DFT results

- Ca2Ga2O5 [Ima2, orthorhombic]: r2SCAN+rVV10 density 4.62 g/cm³, energy above competing phases 1 meV/atom, cohesive energy 5.44 eV/atom
- CsBaI3 [Cmcm]: r2SCAN+rVV10 bulk modulus 14 GPa
- Ta2AuAl3 [P63/mmc, hexagonal], (11-20) facet: r²SCAN work function 4.53 eV
- Ti2CuSi2 [C2/m], (10-1) surface: r²SCAN surface energy 2.05 J/m²
- Sr3In2(PO4)4 [P21/c], neutral O vacancy, O-rich: HSE defect formation energy 4.40 eV
- Fe5AlSi4 [R-3m]: r²SCAN energy of formation -0.30 eV per atom
- MnIn31Te16S32 [Cm, monoclinic]: HSE computed band gap 0.68 eV
- Ho2HgO4 [C2/m, monoclinic]: the study of doping limits (r2SCAN, against HSE06's band edges) n-type doping limit below the conduction-band bottom 0.92 eV, p-type doping limit above the valence-band top 1.03 eV
- strontium magnesium fluoride [P21, monoclinic]: r²SCAN net moment 0.00 μB per atom
- ScOsGe [P-62m, hexagonal]: r²SCAN bulk modulus 179 GPa
- Mn2Ir [Cmcm, orthorhombic]: r²SCAN energy of the cheapest swap of two unlike atoms 0.63 eV
- Sr2Pd6As [Fm-3m, cubic], (111) facet, sites: 2: RPA, on RPBE's structures adsorption energy of H in the RPA -1.20 eV, adsorption energy of CO in the RPA -1.84 eV, adsorption energy of H less that of CO in the RPA 0.64 eV
- TlAu31S16 [R-3m], (01-12) surface: r²SCAN (remark: perhaps lowered by a distortion) surface energy 0.45 J/m²
- Cu2SnSe2S [Cc]: HSE computed least direct gap 0.28 eV, computed band gap with spin-orbit coupling 0.24 eV
- ZnIn2SnP4 [I-4, tetragonal]: r2SCAN+rVV10 density 4.67 g/cm³, energy above competing phases 3 meV/atom, cohesive energy 3.38 eV/atom
- Ag7Al3 [Pmmn, orthorhombic], (301) facet: r²SCAN surface energy 1.00 J/m²